DFT results

[r2SCAN+U shifted to the HSE06 gap] Ba3CoRu2O9 in Cmcm: refractive index n along [100] at λ = 589 nm = 2.71, index of refraction along b at a wavelength of 589 nm = 2.60, nc(589 nm) = 2.95